Computed values

Sn<sub>3</sub>Sb<sub>2</sub>Se<sub>6</sub>(10-11) in P-31m, thickness t = 9.3 Å by PBEsol => E<sub>vac</sub> − E<sub>CBM</sub> 3.8 eV
alpha-cristobalite GeO<sub>2</sub>, neutral O<sub>i</sub>, supercell of 24 atoms, under oxygen-rich conditions by MS1 (remark: doubtful: it includes the strain energy of another functional's geometry) => E<sub>form</sub> 1.6 eV